First-principles data

According to r²SCAN, TiRuAl5 in P4/mmm (biaxially strained by -1% in the (001) plane) has a density of states within about 0.2 eV of the Fermi level of 0.368 states/eV per atom, an energy relative to the unstrained cell of 2.264 meV/atom and a mean in-plane stress, positive in tension of -2.252 GPa. At the r²SCAN level, Co3Ni2GeSi4 in Amm2 shows a density of states within about 0.2 eV of the Fermi level of 0.586 states/eV per atom. At the HSE level, MgCu2SiTe4 in Amm2 (remark: doubtful: it includes the strain energy of another functional's geometry) shows an energy of formation of -0.31 eV per atom. According to HSE, SrAl2S4 in I422 has a volume of 23.7 Å³ per atom.